Task: estimate the PET-MAD-S 1.6 (machine-learned potential) result for a Ga_Al⁰ center (next to 4 Sb) in triclinic Ga₄Al₂AsSb₅ (P1) (36-atom cell, from the pure elements).
Answer: energy of formation 0.02 eV

Q: What does r²SCAN give for a Va_Ni⁰ center (site 2 of 4) in tetragonal Ni₉Sn₂Sb (I4/mmm) (48-atom cell)?
A: The average outward displacement of the defect's nearest neighbors is -0.018 Å and the maximum host-atom displacement is 0.121 Å.

Task: estimate the r²SCAN result for a Va_Nb⁰ center (next to 12 Mn and 4 Nb) in trigonal Nb₃Mn₈Si (P3m1) (36-atom cell) (remark: doubtful).
Answer: DOS within ~0.4 eV of EF 0.927 states/eV per atom, spin polarisation near the Fermi level -12.16 %, net spin magnetic moment per cell 22.16 Bohr magnetons and max. atomic spin moment ms 2.851 Bohr magnetons

Task: estimate the vdW-DF2 result for a Pᵢ⁰ center in tetragonal ordered LaP₀.₅As₀.₅ (P4/mmm) (32-atom cell).
Answer: DOS within ~0.4 eV of EF 0.197 states/eV per atom